| Formula | Functional | Remark | Result |
|---|---|---|---|
| La(111)/B-terminated W2B(001) (CuAl2 structure) stack | r2SCAN+rVV10 | - | interface separation energy 3.14 J/m^2; adhesion work (no more than twice the surface energy of the metal) 1.70 J/m^2; contact angle 0 deg; equilibrium interface separation deq 2.05 Å |
| NaCl-type ThP(100)/tetragonal ZnGeAs2(100) contact | r2SCAN+rVV10 with HSE06 band edges | this method failed a lab check: a barrier's change between two metals on one substrate | electron injection barrier 0.35 eV; hole injection barrier 0.67 eV |
| hexagonal Si3N4(10-10)/trigonal BaMg2Sb2(10-11) interface | r2SCAN+rVV10 with HSE06 band edges | - | valence band offset Ev(film) − Ev(substrate) -2.35 eV; conduction band offset Ec(film) − Ec(substrate) 2.27 eV |
| Ag3Mo on amorphous ZrO2 | r2SCAN with HSE06 band edges | a learned potential made the glass; doubtful | hole injection barrier 3.88 eV |
| cubic FeCo(110)/hexagonal VP(10-10) stack | r2SCAN+rVV10 | - | work of separation per unit area 3.76 J/m^2; d_min (film–substrate) 2.11 Å; Φ(film) − Φ(substrate) 0.05 eV |
| PtPb4 deposited on SiGe(110) | r2SCAN meta-GGA | - | specific interfacial energy 0.65 J/m^2 |
| triclinic Ca2V2O7(001)/high-temperature hexagonal BaAl2O4(0001) interface | r2SCAN+rVV10 with HSE06 band edges | - | valence band offset Ev(film) − Ev(substrate) -0.86 eV; conduction band offset Ec(film) − Ec(substrate) -1.99 eV |
| cubic ZrOS(110)/γ-Mg2GeO4(110) interface | r2SCAN+rVV10 with HSE06 band edges | - | valence band offset Ev(film) − Ev(substrate) 2.03 eV; conduction band offset Ec(film) − Ec(substrate) 0.26 eV |
| Mo(110)/HfO2(111) (baddeleyite structure) stack | r2SCAN+rVV10 | this method failed a lab check: a work of adhesion's change between two substrates | interface separation energy 1.75 J/m^2; adhesion work (no more than twice the surface energy of the metal) 1.75 J/m^2; contact angle 119 deg |
| Gd5Si3 deposited on Si(111), with Sc segregated at the interface | r2SCAN with HSE06 band edges | this method failed its lab check; 4f levels left out | electron injection barrier 0.27 eV; hole injection barrier 0.84 eV |
| NiSb2 on Si(111) | r2SCAN meta-GGA | - | specific interfacial energy 0.40 J/m^2 |
| body-centered cubic Ta(110)/cubic KMgF3(100) stack | r2SCAN+rVV10 | - | d_min (film–substrate) 2.34 Å; interface dipole potential step ΔV 2.28 eV |
| P63mc ZnS(10-10) [4H polytype] on P-3m1 SnS2(0001) | r2SCAN+rVV10 | - | work of separation per unit area 0.29 J/m^2; d_min (film–substrate) 2.53 Å; interface dipole potential step ΔV 0.53 eV |
| PbHfO3–LaSc0.25Y0.75O3 heterointerface (substrate: PbHfO3(001)) | a dielectric-dependent hybrid with spin–orbit coupling | - | valence band offset Ev(first layer) − Ev(second layer) 0.709 eV; calculated band gap Eg of the first layer 3.484 eV; calculated band gap Eg of the second layer 6.707 eV |
| Zn0.1875Cd0.625Mg0.1875Se0.0625Te0.9375–ZnTe heterointerface (substrate: Hg0.5Zn0.5Te(110)) | HSE06 with spin–orbit coupling | - | conduction band offset Ec(second layer) − Ec(first layer) 0.110 eV; valence band offset Ev(first layer) − Ev(second layer) -0.176 eV; calculated band gap Eg of the first layer 1.601 eV; calculated band gap Eg of the second layer 1.534 eV |
| crystalline Mo3YC4 in contact with amorphous ZrO2, interfacial oxygen 2 nm⁻² | r2SCAN meta-GGA | a learned potential made the glass; this method failed its lab check | eWF 3.723 eV |
| hexagonal Zr(10-10)/M-GdNbO4(010) contact | r2SCAN+rVV10 with HSE06 band edges | this method failed a lab check: a barrier's change between two metals on one substrate; 4f levels left out | electron injection barrier 0.81 eV; hole injection barrier 4.37 eV |
| cubic CeO2(111)/trigonal Ge2Sb2Te5(0001) stack | r2SCAN+rVV10 | - | work of separation per unit area 0.31 J/m^2; d_min (film–substrate) 3.20 Å; interface dipole potential step ΔV 0.06 eV |
| Pt2Si deposited on N-terminated diamond(100) | r2SCAN meta-GGA | - | specific interfacial energy 3.91 J/m^2 |
| largely disordered Al3Lu on amorphous ZrO2 with 4.5 O/nm² between them | r2SCAN meta-GGA | a learned potential made the glass | work function of the metal surface exposed by separating the interface 3.856 eV |
| crystalline RuW on amorphous HfO2 with 7 O/nm² between them | r2SCAN with HSE06 band edges | a learned potential made the glass; doubtful | hole injection barrier 2.896 eV |
| Ti3Au deposited on CdS(10-10) | r2SCAN meta-GGA | - | specific interfacial energy -0.45 J/m^2 |
| tetragonal CoSn2(101)/cubic InAs(110) stack | r2SCAN+rVV10 | this method failed a lab check: work of separation | work of separation per unit area 0.85 J/m^2 |
| Pd(111)/MoB2(10−14) (rhombohedral MoB2 structure) stack | r2SCAN+rVV10 | - | equilibrium interface separation deq 1.91 Å |